## MgGeBr₄ (space group No. 12)
r2SCAN+rVV10 results
Ge quadrupolar coupling constant C_Q (absolute value): 4.07 MHz
highest ν_NQR(Ge): 0.679 MHz

## MnAl₂AsO₈ (space group No. 65)
r2SCAN+U results
Al quadrupolar coupling constant C_Q (absolute value): 5.52 MHz
highest ν_NQR(Al): 1.59 MHz
main component V_zz of the EFG tensor at As: 1.83 ×10²¹ V/m²
EFG asymmetry parameter η at the As site: 0.94
As quadrupolar coupling constant C_Q (absolute value): 13.8 MHz
highest ν_NQR(As): 7.84 MHz